## BaCu4S3 (011) [Cmcm] with a SnS (100) [Pnma] overlayer
r2SCAN+rVV10 results
work of separation per unit area: 0.544 J/m²
shortest interatomic distance across the interface: 2.29 angstrom
interface dipole: -0.275 eV

## TbHg (100) [Pm-3m] with a Ni (100) [Fm-3m] overlayer
r2SCAN+rVV10 results
work of separation per unit area: 3.91 J/m²
shortest interatomic distance across the interface: 2.42 angstrom
contact potential difference Φ(Ni) − Φ(TbHg): 1.67 eV

## PbSe (100) [Fm-3m] with a TiW (100) [Fd-3m] [bcc (100)] overlayer
r2SCAN+rVV10 results
remark: this method failed a lab check: work of separation
work of separation per unit area: 2.33 J/m²

## ScSi (010) [Cmcm] with a HoRh (111) [Pm-3m] overlayer
r2SCAN+rVV10 results
work of separation per unit area: 3.05 J/m²
shortest interatomic distance across the interface: 2.31 angstrom
contact potential difference Φ(HoRh) − Φ(ScSi): 1.32 eV

## Cd (0001) [P6_3/mmc] with a Ta2AlC (0001) [P6_3/mmc] overlayer
r2SCAN+rVV10 results
work of separation per unit area: 3.31 J/m²
shortest interatomic distance across the interface: 3.02 angstrom
contact potential difference Φ(Ta2AlC) − Φ(Cd): 1.27 eV

## RbTbS2 (10-14) [R-3m] with a TiN (100) [Fm-3m] overlayer
r2SCAN+rVV10 results
remark: this method failed a lab check: work of separation
work of separation per unit area: 0.736 J/m²

## K2PtCl6 (100) [Fm-3m] with a PbS (100) [Fm-3m] overlayer
r2SCAN+rVV10 results
work of separation per unit area: 0.201 J/m²
shortest interatomic distance across the interface: 3.29 angstrom
interface dipole: 0.210 eV

## TaC (100) [Fm-3m] with a Mo3Al2C (100) [P4_132] overlayer
r2SCAN+rVV10 results
work of separation per unit area: 3.46 J/m²
shortest interatomic distance across the interface: 2.01 angstrom
contact potential difference Φ(Mo3Al2C) − Φ(TaC): 0.569 eV